Calculated properties

low-density amorphous InGaZnO4 (5.53 g/cm³) with one O atom replaced by N, at an O site originally bonded to Ga at 1.88 Å, Zn at 1.99 Å, Ga at 2.02 Å, In at 2.31 Å
functional: HSE06 (relaxed in HSE06)
remark: a learned potential made the glass; not checked against measurements, and a related check on crystals missed; one site in one model
(+/0) thermodynamic transition level below the conduction band edge: 0.25 eV
(0/-) thermodynamic transition level below the conduction band edge: 1.39 eV
(+/-) thermodynamic transition level above the valence band edge: 1.74 eV
(+/0) thermodynamic transition level above the valence band edge: 2.31 eV
(0/-) thermodynamic transition level above the valence band edge: 1.16 eV